Simulation summary

Calculations on Cl on O's site in monoclinic ZrO2 (P21/c) (in its lowest form at each charge) with DD-r2SCAN (remark: not checked against measurements) yield a transition level above valence band (0/-1) of 5.64 eV, a pressure coefficient of the transition level's height above the valence band (0/-1) of 17 meV/GPa and a pressure coefficient of the transition level's depth below the conduction band (0/-1) of -15 meV/GPa.
With HSE, we obtain for the V(O)-H(i) complex in α-quartz SiO2 (ground-state structure at each charge state q) (remark: not checked against measurements) a transition level above valence band (+1/-1) of 5.21 eV, a pressure coefficient of the transition level's height above the valence band (+1/-1) of 14 meV/GPa and a pressure coefficient of the transition level's depth below the conduction band (+1/-1) of 91 meV/GPa.
Calculations on the Os(Al) defect in alpha-Al2O3 (R-3c, rhombohedral) (μ_tot(q = -2) = 1 μB, μ_tot(q = -3) = 0 μB) with HSE (remark: one charge is never the lowest (negative U)) yield a transition level above valence band (-2/-3) of 7.04 eV and a transition level below conduction band (-2/-3) of 1.07 eV.
With DD-RSH-CAM, we obtain for the C(Al) defect in monoclinic Al7BN8 (Cm, monoclinic) (ordered-alloy cell, site 4b, N coordination number 4, mean interatomic distance to these N atoms 1.90 Å) (remark: this method missed its lab check) a transition level above valence band (+1/-1) of 4.00 eV and a transition level below conduction band (+1/-1) of 1.91 eV.